Computed values

Compound; Space group; Case; Method; Remark; Density of states within about 0.4 eV of the Fermi energy [states/eV per atom]
orthorhombic RhNi3Ta2; Amm2, no. 38; -; LDA; -; 0.567
tetragonal InAu5Y4; P4/mmm, no. 123; neutral Y_Au center (next to 6 Au and 8 Y), 40-site supercell; SCAN+rVV10; doubtful: the average over energy may be far from the value at the Fermi level itself, and can even change the other way; 0.571
hexagonal SnAu6Pd; P-6m2, no. 187; Pb_Sn center, 1 of 6 replaced; r2SCAN; -; 0.310
MgYPd5P2; P4/mmm; -; HISS; -; 0.163